Simulation summary

Q: What does r2SCAN+rVV10//rev-vdW-DF2 give for the conversion of adsorbed 1,3-cyclohexadiene into cyclo[CH2CHCHCHCHCH]* and H* on Ru(0001) precovered with 2.9 CH2CHCH2/nm² (1.02 nm² cell, chd: 1,3-cyclohexadiene) (remark: the same calculation in rev-vdW-DF2 missed its lab check on clean surfaces' barriers; any barrier to entering the layer is left out)?
A: The apparent activation barrier, referenced to the gas-phase reactant is -1.92 eV.